First-principles data

| Formula | Space group | System | Method | Remark | Surface formation energy [J m-2] | experimental value |
|---|---|---|---|---|---|---|
| alpha-quartz silicon dioxide | No. 152 | (0001) facet, slab thickness = 12.9 Å | optB88-vdW | doubtful: it includes the strain energy of another functional's geometry | 2.41 | SiO2 (quartz, P3121): mean surface energy 0.78 J/m² (powder) |
| Hf2Zr2CN3 | R3m | (11-20) surface, 8.1 Å film | PET-OMat-S (machine-learned potential) | - | 2.51 | - |